Calculated properties

According to r2SCAN, Cu$_{2}$GeSe$_{2}$S (Imm2) has a bulk modulus of 71 GPa.
According to the study of doping limits (r²SCAN+rVV10, against HSE06's band edges), Ag$_{2}$HgSnSe$_{2}$S$_{2}$ (C2) has a n-type doping limit below the conduction-band bottom of -0.046 eV and a p-type doping limit above the valence-band top of 0.29 eV.
At the r2SCAN level, HfZr5C6 (C2/m) shows a shear modulus of 175 GPa and a Young's modulus of 420 GPa.
At the r²SCAN+rVV10 level, Na2Mo3Te3O16 (C2) shows a net magnetic moment of 0.00 μB/atom.
At the r²SCAN+rVV10 level, RbNaCdO$_{2}$ (C2/c) shows a formation energy of -1.35 eV/atom.
According to r²SCAN+rVV10, a (001)-oriented Na$_{2}$AgP surface (Cmcm) has a surface energy of 0.71 J/m2.
At the r2SCAN level, HfMoNi6 (P-6m2) shows a net magnetic moment of 0.00 μB/atom.
According to r2SCAN, VSiAs (P4/nmm) has a volume of 14.2 Å³/atom.
At the HSE06 level, Ba$_{4}$GeSiSe$_{8}$ (Pmc2$_{1}$) shows a theoretical band gap of 2.44 eV.
According to r2SCAN, ScCuGe (Pnma) has a volume of 16.2 Å³/atom.
According to HSE06, ScLiB2O5 (P-1, No. 2) has a formation energy of -2.79 eV/atom.
According to PET-MAD, on structures that it relaxed and DFT didn't, a (121)-oriented orthorhombic GdNiO$_{3}$ surface (remark: on (121), O next to Gd and Ni, H to O) has an energy of H2O's fragments side by side by a learned potential, which relaxed the structures of -1.63 eV.